Simulation summary

Q: What does HSE give for B on N's site next to interstitial H in h-BN (P63/mmc) (at the measured lattice, charge 0, spin 1/2, about Cs symmetry, nucleus: B with 1 H at 1.38 Å, 2 N at 1.43 Å and 1 B at 1.69 Å, 1.69 Å from the atom with the most spin)?
A: The quadrupole coupling eQVzz/h of ¹¹B is 2.94 MHz, the field-gradient asymmetry η is 0.76, the net spin on the atom (in its Voronoi cell) is 0.227 electrons, the net s spin on the atom (in its PAW sphere) is 0.029 electrons and the net p spin on the atom (in its PAW sphere) is 0.132 electrons.